Calculated properties

Formula	Case	Method	Result
the transition state of the gas-phase reaction CH3C(O)OH + Si(NH2)(OSiH3)3 → NH3 + Si(OSiH3)3(OC(O)(CH3))	singlet path; second reactant: a molecular model of an amino group on oxide; surface modeled: silicon oxynitride	ωB97X-D3(BJ)	length of the developing silicon–oxygen bond 2.39 Å; Mayer's bond order for the nascent silicon-oxygen bond 0.21
second transition state in the aqueous cleavage of the Si-O bond of Si(CH=CH2)(OH)2-OSiH3 (a cluster model of a low-k film or a silane's monolayer) by H3PO4	3 further explicit waters, etchant at 1 mol/L, associative path; at this point: H transfer	B3LYP-D4/C-PCM	r(Si–O_leaving) 1.842 Å; magnitude of the imaginary wavenumber 408 cm-1
second transition state in the aqueous cleavage of the Si-O bond of Si(OH)2(O⁻)-OSiH3 (a cluster model of SiO2 in an alkali) by water (helped by H3PO4)	3 further explicit waters, etchant at 1 mol/L, associative path; at this point: H transfer	B3LYP-D4/C-PCM	r(Si–O_leaving) 1.745 Å; magnitude of the imaginary wavenumber 485 cm-1
second transition state in the aqueous cleavage of the Si-O bond of SiF-O at a corner of the cage Si4O6, whose other corners bear H (a cluster model of SiO2) by water	3 further explicit waters, in pure water, associative path; at this point: H transfer	B3LYP-D4/C-PCM	r(Si–O_leaving) 1.684 Å; magnitude of the imaginary wavenumber 490 cm-1